First-principles data

Ga5P2As3 (I-4m2) was studied in vdW-DF-C09, where its CBM effective mass equals 0.04 m_0.

Within PBEsol, Ba2SrTi3O9 (Cmmm) (at 20 GPa) is found to have a CBM effective mass of 0.51 m_0.

Li2Be2CS (P4mm) was studied in PBE+D3(BJ), where its CBM effective mass equals 0.77 m_0.

Within rev-vdW-DF2, SnGeS2 (Pmn21) (remark: doubtful) is found to have a CBM effective mass of 0.25 m_0.

InGa2Al2As5 (Cm) (-2% biaxial strain parallel to (001)) was studied in PBE, where its CBM effective mass equals 0.05 m_0.

LiGaBr4 (Cmmm) (cell parameters taken from LiAlBr4) was studied in LDA (remark: doubtful), where its CBM effective mass equals 0.26 m_0.

AlB5As6 (P-62m) was studied in GFN1-xTB (tight binding) (remark: doubtful: the gap is so narrow that the bands may be inverted), where its CBM effective mass equals 0.45 m_0.

Within PBEsol, InB2N2P (Cm) (remark: doubtful) is found to have a CBM effective mass of 0.80 m_0.

ZrSnO4 (Pc) was studied in PBEsol, where its CBM effective mass equals 0.53 m_0.

CdSe5 (Pmn21) was studied in PBE+D4, where its CBM effective mass equals 0.65 m_0.

Within mBJ, LaScO3 (P3m1) (at 16 gigapascals) (remark: doubtful) is found to have a CBM effective mass of 1.66 m_0.

Within PBEsol, TaVMoO8 (Cm) (-1.5% biaxial strain in the (100) plane) is found to have a CBM effective mass of 1.18 m_0.

Within PBE, Sn2GeSi3N8 (Pm) (+0.75% [010]/[100] shear strain) is found to have a CBM effective mass of 0.32 m_0.

TiSiO4 (F-43m) was studied in PBE, where its CBM effective mass equals 3.84 m_0.

Within r2SCAN, CuBr (Fm-3m) is found to have a CBM effective mass of 0.33 m_0. As measured, CuBr (F-43m) has an electron mass of 0.28 m_e.

Within r2SCAN, Mg3GaAlO6 (R3m) is found to have a CBM effective mass of 0.37 m_0.

MgZn3Sn2Si2N8 (C2) (ε = +2.4% along [100], all other strain components zero) was studied in PBE, where its CBM effective mass equals 0.18 m_0.

Mo4Se3Te5 (P3m1) was studied in rev-vdW-DF2, where its CBM effective mass equals 0.59 m_0.

Pb2TiSnO6 (P4/mmm) was studied in PBE, where its CBM effective mass equals 0.76 m_0.

NaNbO3 (R3m) was studied in PBEsol, where its CBM effective mass equals 0.68 m_0.

Within SCAN, rock-salt CaSe (Fm-3m) is found to have a CBM effective mass of 0.40 m_0.

alpha-NaAlO2 (R-3m) was studied in PBEsol, where its CBM effective mass equals 0.39 m_0.

Within revPBE, Na6O2BrI (P4/mmm) is found to have a CBM effective mass of 0.31 m_0.

Within LDA, pyrite-type MgTe2 (Pa-3) is found to have a CBM effective mass of 0.39 m_0.